perovskite SrHfO3 with 1 La for Sr and 1 Na for Sr in 8 formula units, lowest arrangement found, stress-free, space group Pm, pseudocubic axes a ≤ b ≤ c by r²SCAN+rVV10 (remark: not checked against measurements) -> a-axis length 4.064 Å, unit-cell dimension b 4.066 Å, cell parameter along the c axis 4.066 Å, volume per formula unit 67.19 Å^3, average inter-octahedral bond angle at the shared anions 156.0 degrees, largest cell-angle deviation Δθ_max from 90° 0.4 degrees
zinc blende ZnO doped with Hf on 4.17% of cation sites, charge-compensated by cation vacancies on 4.17% of cation sites, stress-free, one quasi-random Zn44Hf2O48 cell by r²SCAN+rVV10 (remark: not checked against measurements) -> cell length a 4.533 Å
(Hf, C)-codoped Al0.67Sc0.33N in the layered hexagonal structure (buckling fixed at zero, 8.33% cation and 8.33% anion substitution, respectively), stress-free, one quasi-random Al28Sc16Hf4C4N44 cell by r²SCAN (remark: not checked against measurements) -> cell length a 3.474 Å, unit-cell edge c 4.389 Å
Al0.67Sc0.33N with 8.33% of anion sites occupied by As, in the layered hexagonal form held flat, stress-free, one quasi-random Al32Sc16N44As4 cell by PBEsol (remark: not checked against measurements) -> cell length a 3.508 Å, unit-cell edge c 4.374 Å
GaN in the flat-layer P6_3/mmc-type hexagonal structure (planarity imposed), with Zn on 16.7% and Zr on 16.7% of cation sites, clamped to the wurtzite phase's (0001) plane at +2% biaxial strain, one quasi-random Ga32Zn8Zr8N48 cell by PBEsol (remark: not checked against measurements) -> cell length a 3.333 Å, unit-cell edge c 4.841 Å
zinc blende ZnS with Ca on 16.7% of the cation sites, stress-free, one quasi-random Zn40Ca8S48 cell by PBEsol (remark: not checked against measurements) -> cell length a 5.488 Å
AlN in the NaCl (B1) structure containing 4.17% zinc and 4.17% tin on the metal sites, stress-free, one quasi-random Al44Zn2Sn2N48 cell by LDA (remark: not checked against measurements) -> cell length a 4.052 Å
polar orthorhombic (Pca21) HfO2 with Y on 12.5% of the cation sites and compensating vacancies on 3.12% of the O sites, with the dopants filling adjacent cation planes in turn, normal to the polar phase's b axis, stress-free, Hf28Y4O62 cell by r²SCAN -> cell length a 5.249 Å, cell length b 5.080 Å, unit-cell edge c 5.105 Å
Ruddlesden-Popper phase Sr4Ti3O10 with 2 Sn substituted for Ti in a cell of 2 formula units, lowest arrangement found, stress-free, space group P21/c, the ideal Ruddlesden-Popper cell's axes a ≤ b by PBEsol (remark: not checked against measurements; the Ruddlesden-Popper cell can't hold tilts that may lower it; functionals give different space groups) -> a-axis length 3.925 Å, unit-cell dimension b 3.925 Å, cell parameter along the c axis 28.424 Å, volume per formula unit 218.91 Å^3, average inter-octahedral bond angle at the shared anions 169.3 degrees, largest cell-angle deviation Δθ_max from 90° 0.1 degrees
AlN in the flat-layer P6_3/mmc-type hexagonal structure (planarity imposed), with Mg on 16.7% and Si on 16.7% of cation sites, clamped to the wurtzite phase's (0001) plane at -1% biaxial strain, one quasi-random Al32Mg8Si8N48 cell by r²SCAN+rVV10 (remark: not checked against measurements) -> cell length a 3.085 Å, unit-cell edge c 4.543 Å
cubic zinc-blende AlN with 8.33% of the cations substituted by Ga and 8.33% by La, stress-free, one quasi-random Al40Ga4La4N48 cell by r²SCAN (remark: not checked against measurements) -> cell length a 4.480 Å
TiO2:La (rutile, 2 La_Ti + 1 V_O in 8 f.u.), lowest arrangement found, (101) film clamped to the lattice of SnO2, space group P1, the ideal rutile cell's axes by PBEsol (remark: not checked against measurements; the rutile cell is probably only metastable; the rutile cell is partly reconstructed; for one orientation of the dopants; the film keeps a shear from its dopants' order) -> a-axis length 5.046 Å, unit-cell dimension b 4.811 Å, cell parameter along the c axis 3.156 Å
TiO2:Ga (rutile, 2 Ga_Ti + 1 V_O in 8 f.u.), lowest arrangement found, (110) film clamped to the lattice of IrO2, space group P1, the ideal rutile cell's axes a ≤ b by PBEsol (remark: not checked against measurements; for one orientation of the dopants; the film keeps a shear from its dopants' order) -> a-axis length 4.472 Å, unit-cell dimension b 4.493 Å, cell parameter along the c axis 3.155 Å
polar orthorhombic (Pca21) HfO2 with Ga on 9.38% of the cation sites and V on 9.38% of the cation sites, stress-free, one quasi-random Hf26Ga3V3O64 cell by r²SCAN+rVV10 (remark: not checked against measurements) -> cell length a 5.269 Å, cell length b 4.968 Å, unit-cell edge c 5.019 Å
polar orthorhombic (Pca21) Hf0.5Zr0.5O2 with Ca on 6.25% of the cation sites and Ta on 12.5% of the cation sites, stress-free, one quasi-random Hf13Zr13Ta4Ca2O64 cell by LDA (remark: not checked against measurements) -> cell length a 5.199 Å, cell length b 4.990 Å, unit-cell edge c 5.019 Å
rutile TiO2 with 1 Mg for Ti and 1 O vacancy in 8 formula units, lowest arrangement found, (101) film clamped to the lattice of MoO2, space group P1, the ideal rutile cell's axes by LDA (remark: not checked against measurements; for one orientation of the dopants; the film keeps a shear from its dopants' order) -> a-axis length 4.578 Å, unit-cell dimension b 4.815 Å, cell parameter along the c axis 2.920 Å